Calculated properties

According to an index that was given by hand, Ba2RuH6 (Fm-3m) (gap: HSE06, wavelength: 193, period: 100, width: 30, height: 150) (remark: with an index that was given by hand) has a WGP ER (λ = 193 nm) of 59.8 dB, a wire-grid transmission for the passed polarisation at 193 nm of 28 %, a n_film(193 nm) of 2.20 and a k (film, λ = 193 nm) of 1.17.
At the Meep, on r2SCAN+rVV10 level, Bi1 In1 S2 (Cmcm, orthorhombic) shows a WGP ER (λ = 193 nm) of 20.0 dB and a wire-grid transmission for the passed polarisation at 193 nm of 28 %.
According to an index that was given by hand, 4H-indium(III) nitride (P63mc, hexagonal) (gap: HSE06, wavelength: 193, period: 100, width: 30, height: 150) (remark: with an index that was given by hand) has a WGP ER (λ = 193 nm) of 47.0 dB, a wire-grid transmission for the passed polarisation at 193 nm of 28 %, a n_film(193 nm) of 2.17 and a k (film, λ = 193 nm) of 1.18.
At the Meep, on r2SCAN with the gap of HSE06 level, ordered Mg2.25Zn0.75N2 (P4/mmm, tetragonal) shows a WGP ER (λ = 193 nm) of 35.1 dB and a wire-grid transmission for the passed polarisation at 193 nm of 29 %.
According to Meep, on r2SCAN with the gap of HSE06, Ba1 O1 Te1 Zn1 (R3m, rhombohedral) has a WGP ER (λ = 193 nm) of 30.4 dB and a wire-grid transmission for the passed polarisation at 193 nm of 26 %.
According to Meep, on r2SCAN+U with the gap of HSE06, Cu2 Nb1 O6 Ta1 (C2/m, monoclinic) has a WGP ER (λ = 193 nm) of 54.5 dB and a wire-grid transmission for the passed polarisation at 193 nm of 27 %.
According to Meep, on r2SCAN with the gap of HSE06, GaSnNbO6 (Pna21) has a WGP ER (λ = 193 nm) of 36.4 dB and a wire-grid transmission for the passed polarisation at 193 nm of 25 %.
According to Meep, on r2SCAN, Fe1 Ir5 (Cmmm, orthorhombic) has a WGP ER (λ = 193 nm) of 11.2 dB and a wire-grid transmission for the passed polarisation at 193 nm of 27 %.
According to Meep, on r2SCAN with the gap of HSE06, Ca5 Mg1 N8 O2 Zn8 (R-3m, rhombohedral) has a WGP ER (λ = 193 nm) of 42.5 dB and a wire-grid transmission for the passed polarisation at 193 nm of 27 %.
According to Meep, on r2SCAN with the gap of VASP's r2SCAN, Cd15 Nd4 S21 (P31m, trigonal) (gap: own, wavelength: 193, period: 100, width: 30, height: 150) has a WGP ER (λ = 193 nm) of 35.9 dB and a wire-grid transmission for the passed polarisation at 193 nm of 26 %.
At the Meep, on r2SCAN+D4 level, C2 Cl2 Hf4 N1 (P-3m1, trigonal) shows a WGP ER (λ = 193 nm) of 37.5 dB and a wire-grid transmission for the passed polarisation at 193 nm of 24 %.
According to Meep, on r2SCAN with the gap of HSE06, Gd2Y2O4TeF2 (I4/mmm) has a WGP ER (λ = 193 nm) of 50.2 dB and a wire-grid transmission for the passed polarisation at 193 nm of 28 %.
At the Meep, on r2SCAN with the gap of HSE06 level, Bi2 Ca1 O4 (P1, triclinic) shows a WGP ER (λ = 193 nm) of 43.5 dB and a wire-grid transmission for the passed polarisation at 193 nm of 27 %.
At the Meep, on r2SCAN with the gap of HSE06 level, BaBiO2I (Cmcm) shows a WGP ER (λ = 193 nm) of 35.4 dB and a wire-grid transmission for the passed polarisation at 193 nm of 23 %.
At the an index that was given by hand level, Ba2 O1 Te1 (P4/nmm, tetragonal) (gap: HSE06, wavelength: 193, period: 100, width: 30, height: 150) (remark: with an index that was given by hand) shows a WGP ER (λ = 193 nm) of 47.6 dB, a wire-grid transmission for the passed polarisation at 193 nm of 28 %, a n_film(193 nm) of 2.19 and a k (film, λ = 193 nm) of 1.21.
At the Meep, on r2SCAN with the gap of HSE06 level, Sr2LaAl2NbO9 (P-3m1) shows a WGP ER (λ = 193 nm) of 47.6 dB and a wire-grid transmission for the passed polarisation at 193 nm of 28 %.
According to Meep, on r2SCAN+U with the gap of HSE06, Cu3WO6 (Ia-3) has a WGP ER (λ = 193 nm) of 18.5 dB and a wire-grid transmission for the passed polarisation at 193 nm of 27 %.
According to Meep, on r2SCAN+U with the gap of HSE06, NiGaO3 (P-1) has a WGP ER (λ = 193 nm) of 14.3 dB and a wire-grid transmission for the passed polarisation at 193 nm of 30 %.
According to Meep, on r2SCAN with the gap of HSE06, monoclinic aluminium niobate has a WGP ER (λ = 193 nm) of 34.6 dB and a wire-grid transmission for the passed polarisation at 193 nm of 19 %.
At the Meep, on r2SCAN with the gap of HSE06 level, Hf1 O3 Sn1 (R-3, rhombohedral) shows a WGP ER (λ = 193 nm) of 30.3 dB and a wire-grid transmission for the passed polarisation at 193 nm of 31 %.
At the Meep, on r2SCAN+rVV10 with the gap of HSE06 level, Ag2 Cu4 Se7 Ta2 Te1 (Cm, monoclinic) shows a WGP ER (λ = 193 nm) of 40.2 dB.
At the an index that was given by hand level, copper titanate (P-1, triclinic) (gap: HSE06, wavelength: 193, period: 100, width: 30, height: 150) (remark: with an index that was given by hand) shows a WGP ER (λ = 193 nm) of 62.2 dB, a wire-grid transmission for the passed polarisation at 193 nm of 28 %, a n_film(193 nm) of 2.22 and a k (film, λ = 193 nm) of 1.17.
At the Meep, on r2SCAN with the gap of HSE06 level, Br2 Cd1 I2 Te1 Zn2 (I-4m2, tetragonal) (gap: HSE06, wavelength: 193, period: 100, width: 30, height: 150) shows a WGP ER (λ = 193 nm) of 41.5 dB and a wire-grid transmission for the passed polarisation at 193 nm of 27 %.
According to Meep, on r2SCAN, Fe5Ni3 (Cmmm) has a WGP ER (λ = 193 nm) of 9.2 dB and a wire-grid transmission for the passed polarisation at 193 nm of 22 %.